DFT results

compound, symmetry, case, functional, remark, result
MoNbAs3, C2/m, "P substituting for As (next to 3 Mo and 1 Nb), 1 in 18", HISS, -, density of states within about 0.4 eV of the Fermi level 0.322 states/eV per atom
Sc3ZrO6, "P21/m, monoclinic", "neutral vacant oxygen site (Va(O)) (site 4 of 6), 40-atom host supercell", LDA, -, density of states within about 0.4 eV of the Fermi level 0.129 states/eV per atom
ScCu5, "P6/mmm, hexagonal", -, vdW-DF3-opt1, -, density of states within about 0.4 eV of the Fermi level 0.595 states/eV per atom
Pd9AgZn2, "P4/mmm, tetragonal", "neutral silver-on-zinc antisite defect (Ag(Zn)), 48-atom host supercell", PBEsol, -, density of states within about 0.4 eV of the Fermi level 0.867 states/eV per atom
La4Ga3Sn, "Pmm2, orthorhombic", "zinc substitutional on gallium (Zn(Ga)) (site 1 of 3), 1 out of 12", PBEsol, -, density of states within about 0.4 eV of the Fermi level 1.038 states/eV per atom
Y6C2N, "C2/m, monoclinic", -, HSE06, -, density of states within about 0.4 eV of the Fermi level 0.494 states/eV per atom
Tc2P3, "C2/m, monoclinic", -, r2SCAN, -, density of states within about 0.4 eV of the Fermi level 0.290 states/eV per atom
ScTaGa, "P4/nmm, tetragonal", "tin substitutional on gallium (Sn(Ga)), 1 out of 8", MS1, -, density of states within about 0.4 eV of the Fermi level 0.637 states/eV per atom
FeNiAs, "P31m, trigonal", "neutral vacant iron site (Va(Fe)), 27-atom host supercell", r2SCAN, not the ground state, density of states within about 0.4 eV of the Fermi level 0.564 states/eV per atom; spin polarisation near the Fermi level -17.04 %; net spin moment of the cell 21.7 μB; largest spin moment on one atom 2.962 μB
Fe3Pd5, "Cmmm, orthorhombic", -, r2SCAN+rVV10, -, density of states within about 0.4 eV of the Fermi level 0.679 states/eV per atom; spin polarisation near the Fermi level -61.88 %; largest spin moment on one atom 3.437 μB
Ca2Au8Sn, "P-1, triclinic", "neutral calcium interstitial (Ca(i)), 33-atom host supercell", TASK, "doubtful: the cell, or its vacuum, may be too small for this result", density of states within about 0.4 eV of the Fermi level 0.258 states/eV per atom
B2 VRu, "Pm-3m, cubic", "germanium substitutional on vanadium (Ge(V)), 6.25% Ge-doped", PBEsol, -, density of states within about 0.4 eV of the Fermi level 1.427 states/eV per atom; spin polarisation near the Fermi level 4.66 %; net spin moment of the cell 1.61 μB; largest spin moment on one atom 0.397 μB